{"compound": "clean (110)-oriented platinum surface", "system": "recoil ejection of Pt from the surface, outermost Pt atom (7 Pt–Pt bonds to the surface) given a recoil energy of 6.973 eV along the outward normal, 0.87 nm² cell, 0 K, single trajectory", "method": "r2SCAN molecular dynamics", "force pulling the Pt atom back toward the surface at 236.06 fs [eV/Å]": 0.68, "force pulling the Pt atom back toward the surface at 314.06 fs [eV/Å]": 0.17}